Calculated properties

Task: estimate the r2SCAN+rVV10 result for a surface Ti atom (bonded to 5 O; 2.7 Å below the surface's top heavy atom; one of 3 alike) of chlorinated rutile TiO2(110), with 2.6 terminal Cl and 2.6 bridging Cl per nm².
Answer: shortest bond length Ti-O 1.77 Å and longest bond length Ti-O 1.95 Å

Task: estimate the r2SCAN+rVV10 result for a surface Ti atom (bonded to 3 O, and to O and 2 Cl of the adsorbate; 1.1 Å above the adsorbate-free surface's top heavy atom) beside intact adsorbed MoOCl4 on TiN(111) covered by 2/3 ML O + 1/3 ML OH, both on the N sites that continue the bulk lattice (areal coverage of 1.08 per square nanometer) (remark: an idealized termination; a bond of the surface opens).
Answer: shortest bond length Ti-O 1.95 Å, longest bond length Ti-O 2.29 Å, bond length Ti-O (to the adsorbate) 1.91 Å, shortest bond length Ti-Cl (to the adsorbate) 2.39 Å and longest bond length Ti-Cl (to the adsorbate) 2.55 Å